Simulation summary

GaNiTa in F-43m (-1% equibiaxial strain in (001)) was studied in DFT-PBEsol, where its lowest q = 0 optical phonon frequency ν_opt (minus sign if imaginary) equals 199.3 cm⁻¹. Within DFT-r2SCAN, Pb2Sn2CGe3 in Pmm2 is found to have a lowest q = 0 optical phonon frequency ν_opt (minus sign if imaginary) of 33.46 cm⁻¹. Within DFT-PBEsol, tetragonal monostrontium ruthenate in I4/mcm (+1% strain applied along the [001] axis) is found to have a lowest q = 0 optical phonon frequency ν_opt (minus sign if imaginary) of -61.66 cm⁻¹. Within WC, AlB2-type magnesium diboride (+1.5% [1-100]/[11-20] shear strain) is found to have a lowest q = 0 optical phonon frequency ν_opt (minus sign if imaginary) of 349.9 cm⁻¹. Within PET-OMat-S (machine-learned potential), Ta5Mo in C2/m is found to have a lowest q = 0 optical phonon frequency ν_opt (minus sign if imaginary) of 99.47 cm⁻¹. Ga2In2P3Sb in R3m (at the lattice parameters of In2Ga2As3Sb) was studied in DFT-r2SCAN, where its lowest q = 0 optical phonon frequency ν_opt (minus sign if imaginary) equals 45.30 cm⁻¹. Within DFT-HSE06, V4WOs in Cmmm is found to have a lowest q = 0 optical phonon frequency ν_opt (minus sign if imaginary) of 159.5 cm⁻¹. Ge3Si7 in R3m (+1.5% biaxial strain in the (0001) plane) was studied in DFT-r2SCAN, where its lowest q = 0 optical phonon frequency ν_opt (minus sign if imaginary) equals 66.13 cm⁻¹.